First-principles data

At the r2SCAN level, ordered Zr0.5Ti0.5SiSe [P4mm] shows a formation energy of -1.06 eV/atom.